| formula | system | method | remark | reactant E$_{ad}$ (negative for exothermic adsorption) [eV] | energy of reaction ΔE$_r$ (reactants and products both separated) [eV] | ΔE$_{rxn}$ (separated reactants → separated products, best site found) [eV] | energy of reaction with all products still adsorbed, relative to the isolated reactants [eV] | desorption energy of the gas-phase product [eV] |
|---|---|---|---|---|---|---|---|---|
| hydroxylated α-cristobalite SiO$_2$(101) (single silanols, 4.9 OH/nm²) | reaction O-W(NtBu)2(NMe2)* + H2O2 → O-W(NtBu)2(OOH)* + HNMe2 (co-reactant's ligand exchange; following O-H* + W(NtBu)2(NMe2)2 → O-W(NtBu)2(NMe2)* + HNMe2; the grafted W is bonded to one O of the surface), A$_{cell}$ = 1.63 nm² | HSE06-D3(BJ)//r2SCAN+rVV10 | not checked against measurements | -0.73 | 0.10 | -0.05 | -0.84 | 0.93 |